Simulation summary

Crystal, Symmetry, System, Method, Field gradient Vzz at In [10²¹ V/m²], Asymmetry η of the gradient at In, Quadrupole coupling of ¹¹⁵In [MHz], Frequency of ¹¹⁵In's highest NQR line [MHz]
hexagonal RbInGe, P6_3/mmc, element: In, r2SCAN+rVV10, 19.60, 0.00, 365.83, 60.97
hexagonal Rb3In2As3, P-62m, element: In, r2SCAN+rVV10, 26.79, 0.00, 500.03, 83.34